According to r²SCAN, Ag2CdSiO4 [No. 82] has a nearest-neighbour Si–O distance of 1.64 angstrom, a nearest-neighbour Cd–O distance of 2.19 angstrom and a nearest-neighbour Ag–O distance of 2.35 angstrom.